Simulation summary

[PBEsol on HSE06 geometries] monoclinic HfO2 in P21/c, Zr on Hf's site, charge -1, spin 1/2, about C1 symmetry, nucleus: Hf with 7 O at 2.05 to 2.25 Å, 3.57 Å from the atom with the most spin (remark: hardly checked against measurements for such a metal; the orbital term is left out, and may be large; the isotropic part lacks core polarization): isotropic component of the ¹⁷⁷Hf hyperfine tensor = 6.25 MHz, dipolar ¹⁷⁷Hf hyperfine coupling constant T (A∥ = a_iso + 2T) = 0.33 MHz